* Rh3Al (Pm-3m): HSEsol+SOC calculated Eg 0.0 eV
* Y4InAl (P-6m2): r2SCAN (remark: without LO-TO splitting) maximum zone-center phonon frequency (no LO-TO splitting) 234 cm⁻¹
* monoclinic SnPbGe₃Si₃ (Pm, no. 6): HSE06 calculated Eg 0.3 eV
* BaAuGe2 (R-3m): PBEsol bulk resistivity at room temperature 27 micro-ohm cm